r²SCAN+rVV10//rev-vdW-DF2 predicts that atomic F adsorbed on Al-terminated Al3Ta(110) precovered with 17.2 F per nm² (1.4 nm² cell) (remark: the same calculation in rev-vdW-DF2 missed its lab check on clean surfaces; the surface itself rearranges; the layer rearranges into a lower form than its reference; the layer has a lower arrangement that the search missed; may include a further rebuilding of the surface; the layer is metastable) has an adsorption energy (negative if bound) of -4.64 eV and a change in adsorption energy from the clean surface (positive if weaker) of 0.79 eV.
optB88-vdW//rev-vdW-DF2 predicts that Ni(dmap)2 adsorbed on Ni/Si-terminated NiSi(111) precovered with 3.9 I per nm² (1.54 nm² cell, dmap: 1-dimethylamino-2-propoxide) (remark: the same calculation in rev-vdW-DF2 missed its lab check on clean surfaces) has an adsorption energy (negative if bound) of -4.10 eV.
rev-vdW-DF2 gives Al(CH$_{3}$)$_{3}$ adsorbed on Ru(10$\bar{1}$5) already carrying 7.4 CH$_{3}$ adsorbates per square nanometre (1.35 nm² cell) (remark: this method missed its lab check on clean surfaces; a bond is so stretched that an adsorbate may be little more than its pieces; the layer rearranges into a higher form than its reference, and a lower one may exist; an adsorbed state may be short-lived) an adsorption energy (negative if bound) of -1.17 eV.
optB88-vdW//rev-vdW-DF2 predicts that N$_{2}$H$_{4}$ on I/Mo(321) at an I precoverage of 6.3 atoms/nm² (1.11 nm² cell) (remark: the same calculation in rev-vdW-DF2 missed its lab check on clean surfaces) has an adsorption energy (negative if bound) of -1.47 eV and a change in adsorption energy from the clean surface (positive if weaker) of 0.38 eV.
HSE06-D3//r²SCAN+rVV10 predicts that ZnEt2 adsorbed on GaAs(110), with one OH on each top Ga and one H on each top As (coverage 0.74 per nm², intact) (remark: not checked against measurements; the surface is metastable, as it has a lower form) has an adsorption energy (negative if bound) of -0.88 eV.
RPBE-D3//r²SCAN+rVV10 gives WF6 adsorbed on β-Si3N4(0001) with 6.0 Cl and 6.0 NH per nm² (coverage 0.67 per nm², intact) (remark: not checked against measurements; at best metastable, as a reacted form is lower in r2SCAN+rVV10) an adsorption energy (negative if bound) of -0.23 eV.
r²SCAN+rVV10 gives CO adsorbed on a bare anatase TiO$_{2}$(001) slab (coverage 0.78 per nm², intact) (remark: the real surface's reconstruction is left out; the surface is metastable, as it has a lower form; a bond of the surface opens) an adsorption energy (negative if bound) of -1.55 eV.
r²SCAN+rVV10 predicts that ClF$_{3}$ adsorbed on fluorinated bixbyite Y$_{2}$O$_{3}$(111) with 3.1 bridging F per nm² (coverage 0.52 per nm², intact) (remark: not checked against measurements; at best metastable, as a reacted form is lower in r2SCAN+rVV10) has an adsorption energy (negative if bound) of -2.21 eV.